Calculated properties

| Crystal | Symmetry | Case | Method | Mean outward displacement of first-shell atoms from the defect site [Å] | Maximum atomic displacement in the host lattice [Å] |
|---|---|---|---|---|---|
| Mo3 S7 Se1 Ta1 | P3m1 | neutral antisite selenium on the sulfur sublattice (site 3 of 7), periodic cell with 48 atoms | r²SCAN+D3(BJ) | 0.050 | 0.050 |
| Bi2 In1 Sr1 | P4/mmm | neutral bismuth vacancy, periodic cell with 32 atoms | r²SCAN | -0.020 | 0.127 |